DFT results

Q: What does r2SCAN give for an isolated Bi solute atom in cubic Ta-W-Bi compound Ta24W7Bi in No. 225?
A: The dopant solution energy is 0.99 eV, the enthalpy of solution of the dopant at saturation is 0.99 eV and the dopant relaxation volume is 8.3 Å^3.